Simulation summary

When hexagonal Au₂B₃ (space group #194) is calculated with revPBE, the calculated electronic band gap is 0.00 eV.
When Sn6SSe2Te3 (space group C2) is calculated with DFT-PBE, the volumetric mass density is 5.883 g cm⁻³, the ⟨dNN⟩ is 2.909 Å, the unit-cell parameter a is 7.571 Å, the c is 7.588 Å, the interaxial angle β in the conventional cell is 109.9 ° and the average of the 6 shortest interatomic distances from the Sn site is 3.124 Å.